Simulation summary

Crystal & System & Method & Remark & Result \\
\hline
amorphous SiCN:H dielectric whose H atomic fraction is 39% (represented by Si36N22C28H54) & reaction Si-N + HBr → Si-Br + H-N of one molecule with one Si-N bond, at one 1.79 Å bond picked for a low product, with the attacked Si bonded to 4 N, and the leaving N to 3 Si at angles of 112° and 127° to the bond, in the product & r²SCAN+rVV10 & the glass is a bond-switching model & Bader charge of the attacked Si 3.02 e; Bader charge of the leaving N -2.01 e; Bader charge of the molecule's Br -0.72 e; Bader charge of the transferred H 0.45 e \\
porous organosilicate glass (SiCOH) with two methyl groups to three Si (modelled as Si27C18O45H54) & reaction Si-O + H2O → Si-OH + H-O of one molecule with one Si-O bond, at one 1.63 Å bond picked as typical, with the attacked Si bonded to 3 O and 1 C, and the leaving O to 2 Si at an angle of 134° to the bond, in the product & r²SCAN+rVV10 & the glass is a bond-switching model & Bader charge of the attacked Si 3.15 e; Bader charge of the leaving O -1.48 e; Bader charge of the molecule's O -1.48 e; Bader charge of the transferred H 0.68 e \\
a-SiC:H (42 at.% H, Si40C44H60) & reaction Si-CH3 + NH3 → Si-NH2 + CH4 of one molecule with one Si-CH3 bond, at one 1.88 Å bond picked as typical, with the attacked Si bonded to 4 C, and the leaving C to 3 H and 1 Si at angles of 106°, 108° and 120° to the bond, before the molecule comes & r²SCAN+rVV10 & the glass is a bond-switching model & Bader charge of the attacked Si 2.78 e; Bader charge of the leaving C -0.73 e \\